Simulation summary

Calculations on the (10-10) facet of trigonal Ag3Rh2Mg4 (space group P-3m1) (d_slab = 7.7 Å) with DFT (LDA) yield a mean density of states in a window of roughly ±0.2 eV centred on EF of 0.434 states/eV per atom.

With DFT (PBEsol), we obtain for a (110) film of TiTaMn (about 11 Å thick, with V for the outermost Mn) a mean density of states in a window of roughly ±0.2 eV centred on EF of 1.127 states/eV per atom.

Calculations on the (110) surface of Fe2Co (space group I4/mmm) (4.0 Å film) with DFT (PBEsol) yield a mean density of states in a window of roughly ±0.2 eV centred on EF of 0.972 states/eV per atom, a spin polarization near the Fermi level of -58.11 % and a maximum atom-resolved spin moment of 2.704 μ_B.

Calculations on the (110) surface of NbRu2Al (space group P4/mmm) (8.7 Å film) with DFT (r2SCAN) yield a mean density of states in a window of roughly ±0.2 eV centred on EF of 0.495 states/eV per atom.

With DFT (r2SCAN), we obtain for the (100) facet of monoclinic AlAu8Pd2 (space group C2/m) (d_slab = 13.8 Å) a mean density of states in a window of roughly ±0.2 eV centred on EF of 0.327 states/eV per atom.

Calculations on the (100) facet of orthorhombic InMg5 (space group Amm2) (d_slab = 8.1 Å) with DFT (PBEsol) (remark: doubtful) yield a mean density of states in a window of roughly ±0.2 eV centred on EF of 0.364 states/eV per atom.

Calculations on the (010) surface of Hf2Se3 (space group C2/c) (16.7 Å film) with DFT (r2SCAN) yield a mean density of states in a window of roughly ±0.2 eV centred on EF of 0.490 states/eV per atom.

Calculations on orthorhombic ZnNi2Y (space group Pmma) with DFT (PBEsol) yield a mean density of states in a window of roughly ±0.2 eV centred on EF of 0.706 states/eV per atom.

With hybrid DFT (HSE06), we obtain for the (110) facet of AuCd-type PtMo (d_slab = 8.1 Å) a mean density of states in a window of roughly ±0.2 eV centred on EF of 0.590 states/eV per atom.

With optB88-vdW, we obtain for the (001) surface of Rh (space group Fm-3m) (13.2 Å film) a mean density of states in a window of roughly ±0.2 eV centred on EF of 1.435 states/eV per atom.

With MS0, we obtain for the (11-20) facet of rhombohedral InHfSe2 (space group R3m) (d_slab = 7.2 Å) a mean density of states in a window of roughly ±0.2 eV centred on EF of 0.487 states/eV per atom.

Calculations on hexagonal Al3PdSc3Si2 (space group P-62m) with WC yield a mean density of states in a window of roughly ±0.2 eV centred on EF of 0.417 states/eV per atom.